DFT results

| Compound | Case | Functional | Remark | ETS relative to the separated reactants [eV] | Activation energy from the adsorbed state [eV] | Shift of the transition-state energy by the inhibitor, inhibited less uninhibited surface, each at its best site [eV] | Energy change of reaction from isolated reactants to adsorbed products [eV] |
|---|---|---|---|---|---|---|---|
| pristine Ru(0001) | reaction Hf(NEtMe)4 → C12H31HfN4* + H* (by C-H scission; Hf(NEtMe)4 = tetrakis(ethylmethylamido)hafnium) at a full inhibitor layer of pyridine (bound by pyridine → pyridine*; 2.5 per nm²), 1.57 nm² of surface per supercell | rev-vdW-DF2//r2SCAN+rVV10 | not checked against measurements; the inhibitors move aside, over an unknown barrier | 0.31 | 0.47 | 3.01 | -0.14 |